Calculated properties

- rhombohedral CaGa2O7B2 [R32]: r2SCAN meta-GGA density 3.15 g/cm³, energy above competing phases 47 meV/atom, cohesive energy 5.87 eV/atom
- tetragonal Cu2Y3Ge2O4 [I4/mmm]: r2SCAN+rVV10 density 5.97 g/cm³, energy above competing phases 229 meV/atom, cohesive energy 5.94 eV/atom, states at Fermi level 0.15 per eV per atom
- LaYFe2I [P3m1]: DFT (PBE) density 6.30 g/cm³, energy above competing phases 6 meV/atom, cohesive energy 4.41 eV/atom, states at Fermi level 0.65 per eV per atom
- tetragonal Au2PbS2 [I41/amd]: optB86b-vdW density 9.33 g/cm³, energy above competing phases 50 meV/atom
- cubic Fe2BO4 [Fd-3m]: r2SCAN+U density 5.15 g/cm³, energy above competing phases 214 meV/atom, states at Fermi level 0.08 per eV per atom
- CsInBiSb [C2/m]: r2SCAN+rVV10 density 5.87 g/cm³, energy above competing phases 16 meV/atom, cohesive energy 2.60 eV/atom
- K2Se3 [Cmc21]: DFT (PBE) density 3.28 g/cm³, energy above competing phases -19 meV/atom, cohesive energy 2.73 eV/atom [experimental value: density 3.31 g/cm³ (directly measured, not X-ray density)]
- cubic dimagnesium iron hexahydride [Fm-3m]: DFT (PBEsol) density 2.87 g/cm³ [experimental value: density 2.74 g/cm³]
- orthorhombic Ta4NiTe4 [Ibam]: r2SCAN+rVV10 density 9.23 g/cm³, energy above competing phases -6 meV/atom, cohesive energy 5.75 eV/atom, states at Fermi level 0.66 per eV per atom
- tetragonal Pt2Ru2Ta3Mg [P4/nmm]: DFT (PBE) density 14.80 g/cm³, energy above competing phases 133 meV/atom, cohesive energy 6.71 eV/atom, states at Fermi level 0.87 per eV per atom
- trigonal CaGeIrO6 [P312]: r2SCAN meta-GGA density 6.00 g/cm³, cohesive energy 5.06 eV/atom
- tetragonal sodium manganese(III) oxide [I-42d]: r2SCAN meta-GGA density 3.82 g/cm³, cohesive energy 4.38 eV/atom [experimental value: NaMnO2 (β, Pmmn): density 4.2 g/cm³]
- beta-NiZrH [Cmcm]: DFT (PBE) density 7.20 g/cm³, energy above competing phases 69 meV/atom, cohesive energy 4.86 eV/atom, states at Fermi level 0.51 per eV per atom
- ScCuGe [P-62m]: r2SCAN meta-GGA density 6.23 g/cm³, energy above competing phases -72 meV/atom, cohesive energy 4.64 eV/atom, states at Fermi level 0.15 per eV per atom
- monoclinic U2Ca4O9 [C2/c]: r2SCAN meta-GGA density 5.88 g/cm³, energy above competing phases 37 meV/atom, cohesive energy 6.43 eV/atom
- triclinic SnPtBr4Cl2 [P1]: rev-vdW-DF2 density 4.98 g/cm³
- triclinic LiGeSbO4 [P1]: r2SCAN+U density 4.41 g/cm³
- monoclinic chloryl fluoride [Cc]: r2SCAN meta-GGA density 2.13 g/cm³, energy above competing phases 1 meV/atom, cohesive energy 2.22 eV/atom
- monoclinic SnCs2Se3 [C2/m]: r2SCAN meta-GGA density 4.17 g/cm³, energy above competing phases -42 meV/atom, cohesive energy 3.15 eV/atom
- tetragonal CuLiAs [P4/nmm], NSP calculation: r2SCAN+rVV10 density 5.37 g/cm³, cohesive energy 3.37 eV/atom, states at Fermi level 0.322 per eV per atom
- hexagonal GaPt2Y [P63/mmc]: DFT (PBE) density 11.97 g/cm³, energy above competing phases -8 meV/atom, cohesive energy 5.52 eV/atom, states at Fermi level 0.51 per eV per atom
- orthorhombic arsenous iodide [Pnma]: r2SCAN+rVV10 density 4.77 g/cm³, energy above competing phases 30 meV/atom, cohesive energy 2.02 eV/atom [experimental value: AsI3 (R-3): cohesive energy 1.76 eV per atom (heats of formation); AsI3 (hexagonal, R-3): density 4.73 g/cm³ (298 K)]
- monoclinic V2Sr3P2O6 [C2/m]: r2SCAN+U density 4.02 g/cm³
- rhombohedral PtPbF6 [R-3m]: r2SCAN meta-GGA density 7.87 g/cm³, energy above competing phases 9 meV/atom, cohesive energy 3.71 eV/atom [experimental value: density 7.98 g/cm³ (BaGeF6 type, powder)]